DFT results

Formula  Symmetry  Theory  Debye temperature from elastic constants [K]
Sb4Te4SeS3  P1  PET-OMAD-S+D3(BJ) (machine-learned potential)  189.7
Ga5B3Sb8  R3m  PBEsol  296.0
CdMg5S4Te2  P3m1  PBEsol  233.7
Cs6B2AsP3  P1  PBEsol  134.1